PW6B95-D3(BJ)//ωB97X-D3(BJ) (ωB97X-V for some structures) predicts that the reactant complex (RC) for the ligand-exchange reaction MoOF₄ + AlH(CH₃)₂ → MoH(O)F₃ + Al(CH₃)₂F in the gas phase (calculated as a singlet) (remark: not checked against measurements) has an enthalpy at 298 K with respect to the infinitely separated reactants of -66.1 kJ/mol.
PBE0-D3(BJ)//ωB97X-D3(BJ) predicts that the product complex of the gas-phase reaction RuCp2 + SiF(OSiH3)3 → RuCpF + Si(OSiH3)3(cyclo[CHCHCHCHCH]) (singlet; second reactant: a molecular model of a fluoride; surface modeled: silica) (remark: not checked against measurements) has an enthalpy at 298 K with respect to the infinitely separated reactants of 205.9 kJ/mol.